Computed values

At the r2SCAN meta-GGA level, NaLaCo2O6 (#4) shows a calculated band-gap energy of 0.0 eV.